Calculated properties

- cubic iridium (Ir) (Fm-3m), substitutional Al on the Ir site at the (111) intrinsic stacking fault: r2SCAN (remark: this method missed its lab check) change in the fault energy per 1% of sites (estimated for a dilute random solution) -21.9 mJ/m²
- Ru (Fm-3m), Re on Ru's site at the intrinsic stacking fault on (111): r²SCAN (VASP) (remark: this method missed its lab check) change in the fault energy per 1% of sites (estimated for a dilute random solution) -4.0 mJ/m²
- cubic rhodium (Rh) (Fm-3m), substitutional W on the Rh site at the (111) intrinsic stacking fault: r2SCAN (remark: this method missed its lab check) change in the fault energy per 1% of sites (estimated for a dilute random solution) -14.8 mJ/m²